Simulation summary

At the transition-state theory on r2SCAN+rVV10 level, the reaction [C6H5N]H* + Hf(OtBu)4 → [C6H5N]Hf(OtBu)3* + tBuOH (Hf(OtBu)4 = tetrakis(tert-butoxo)hafnium) at a full inhibitor layer of aniline (bound by aniline → C6H6N* + ½ H2; 1.9 per nm²) on clean (0001) facet of Ru (1.57 nm² slab cell, gas phase at 10 Pa) (remark: not checked against measurements; with estimated vibrations) shows a log10 of the net rate per site in s⁻¹, ignoring competing reactions (150 °C) of 3.4, a log10 of the net rate per site in s⁻¹, ignoring competing reactions (250 °C) of 1.9 and a log10 of the net rate per site in s⁻¹, ignoring competing reactions (350 °C) of 0.8.

According to transition-state theory on optB88-vdW//r2SCAN+rVV10, the reaction O-H* + Hf(NEtMe)4 → O-Hf(NEtMe)3* + HNEtMe (Hf(NEtMe)4 = tetrakis(ethylmethylamido)hafnium) at a full inhibitor layer of ethanol (bound by EtOH + OH* → C2H5O* + H2O; 5.9 per nm²) on a-HfO₂ with a surface OH coverage of 6.7 per nm² (1.19 nm² slab cell, gas phase at 10 Pa) (remark: not checked against measurements; a lower path may exist; crowded by its periodic images; from a constrained structure, not a true saddle; one patch of a glass that a learned potential made; with estimated vibrations) has a log10 of the rate constant of the reaction from the adsorbed state in s⁻¹ (250 °C) of -43.3.